* SrAg₂BiF₈ (space group P-1), neutral Ag self-interstitial (Agᵢ), simulation box of 36 atoms: r²SCAN maximum displacement of a host atom from its unrelaxed position 0.207 Å
* BaAgSi (space group Immm), (100) surface, 4.5 Å slab: PET-OMat-S (machine-learned potential) surface energy σ 0.59 J m⁻²
* ReOF2, neutral F vacancy (site 2 of 2) in a sheet, 32-atom cell, from the pure elements: HSE (remark: doubtful: it includes the strain energy of another functional's geometry) E_form 3.39 eV
* TiIr2In (space group P4/mmm), neutral Ti vacancy, 32-atom cell: HSE03 DOS near EF (about ±0.4 eV) 0.296 states/eV per atom
* SrBiNO₅ (space group P1), Bi-site Sn (Sn_Bi), site fraction 1/4: vdW-DF2 (remark: doubtful) calculated largest Eg near the Fermi energy 1.026 eV
* AgIBr2 (space group C2/m), (100) surface, 3.7 Å film: sX-LDA electron affinity χ 4.70 eV
* Cu₄In₃AlSe₈ (space group P1), In-site Pb (Pb_In) (site 1 of 3), site fraction 1/6: r²SCAN substitutional energy 1.22 eV
* YNi2Al3 (space group P6/mmm), Ga substituting for Al (site 1 of 2), 1 in 18: r2SCAN+rVV10 substitutional energy 0.10 eV
* Ta₂Nb₄CN₅ (space group Pmm2), Ta-site Sb (Sb_Ta) (next to 6 N), site fraction 1/8: r²SCAN lattice parameter a 2.889 Å, unit-cell parameter b 2.972 Å, lattice parameter c 15.43 Å, average distance from the impurity site to the 6 nearest atoms 2.377 Å, per-atom volume change ΔV/V0 1.016 %
* δ′-NbN (space group P63/mmc): optB88-vdW DOS near EF (about ±0.4 eV) 0.220 states/eV per atom
* Sc₆Ir₅Pt (space group Cmmm), neutral antisite Sc on the Ir sublattice (Sc_Ir) (site 1 of 3), 36-atom supercell, referenced to the pure elements: r2SCAN+D3(BJ)+SOC E_form 2.77 eV
* NbNi₂ (space group I4/mmm), (001) surface, 3.9 Å slab: r2SCAN+rVV10 (remark: doubtful: it includes the strain energy of another functional's geometry) surface energy σ 2.86 J m⁻²
* Y₃Au₂Al₇ (space group R-3m): r²SCAN lattice parameter a 5.537 Å, lattice parameter c 26.07 Å
* BaP₃ (space group C2/m), P-site Sn (Sn_P) (3-fold site), site fraction 1/24: HSE calculated largest Eg near the Fermi energy 0.698 eV, calculated energy gap between occupied and unoccupied states 0.000 eV
* SrCuZn₃ (space group Cmcm): PET-OMat-S (machine-learned potential) bulk modulus K 49 GPa
* LiSb₃O₄Cl₂ (space group Amm2): TM (remark: doubtful: it includes the strain energy of another functional's geometry) enthalpy of formation -1.54 eV per atom
* InGaO₃ II: TASK calculated largest Eg near the Fermi energy 3.189 eV, calculated energy gap between occupied and unoccupied states 3.189 eV [expt.: InGaO3 (β-Ga2O3 type, C2/m): band gap 3.3 eV (approximate)]
* Ca2Pt3InGa4 (space group P-4m2), neutral Ga vacancy (site 3 of 3), 30-atom cell: HSE DOS near EF (about ±0.4 eV) 0.378 states/eV per atom
* SrIrIn₂Ga₂ (space group Pmma): r²SCAN enthalpy of formation -0.55 eV per atom
* MgYCu (space group C2/m), Mg-site Ag (Ag_Mg), site fraction 1/12: PET-OMAD-S (machine-learned potential) substitutional energy -0.26 eV
* V6W5Mo (space group C2/m), Ta substituting for W (site 2 of 3), 1 in 10: MACE-MPA-0 (machine-learned potential) substitutional energy 0.19 eV
* TiAu2 (space group I4/mmm), Ta substituting for Ti, 1 in 9: PBEsol+DMFT largest persistent d-electron local moment in the paramagnet 0.463 μB, maximum instantaneous local moment of a d shell 1.696 μB
* RuFeP₂ (space group Pmc2₁): r²SCAN cell volume per atom 12.3 Å³/atom
* TiVZn₄ (space group P4/mmm), (101) surface, 10.6 Å slab: MACE-MPA-0 (machine-learned potential) surface energy σ 1.42 J m⁻²
* rocksalt ScSe (space group Fm-3m): HSE DOS near EF (about ±0.4 eV) 0.509 states/eV per atom
* V₂GaC MAX phase, Ga-site Li (Li_Ga), site fraction 1/8: GGA-PBEsol DOS near EF (about ±0.4 eV) 0.554 states/eV per atom
* Mg₂NiAg (space group P4/mmm): r²SCAN enthalpy of formation -0.13 eV per atom
* La₆In₂NF (space group Fm-3m), In-site Pb (Pb_In), site fraction 1/8: HSE03 DOS near EF (about ±0.4 eV) 0.607 states/eV per atom
* Zn₂PBr (space group I-42d): AM05 cell volume per atom 23.5 Å³/atom
* LiAgCdGeSe₃Te (space group P1): PET-OMat-S (machine-learned potential) energy relative to the composition-weighted average of Li₂CdGeSe₃Te and Ag₂CdGeSe₃Te in their Cm forms -0.468 meV per atom
* Ag₆TaNbS₈ (space group P-4m2), neutral vacancy on the Ag sublattice (V_Ag) (site 3 of 3), 32-atom supercell, referenced to the pure elements: GGA-PBEsol E_form 1.07 eV
* Ti₆Al₂O, (0001) surface slab, thickness: approx. 9 Å, indexing: ordered cell, substitution: Hf for outermost Ti: GGA-PBEsol DOS near EF (about ±0.2 eV) 1.105 states/eV per atom